| Formula | Case | Theory | Remark | Segregation energy relative to the same defect in bulk WSi2 (negative = favourable) [eV] |
|---|---|---|---|---|
| diffusion of the pair of substitutional C and a vacancy on Si sites along the coincidence interface of tetragonal WSi2(110) with Ti-terminated TiN(111) | matched at 4:9 surface cells, rotated by 0.2°, TiN strained by 1.2% and 0.4% | r²SCAN | this method missed its lab check; an idealized interface | -1.30 |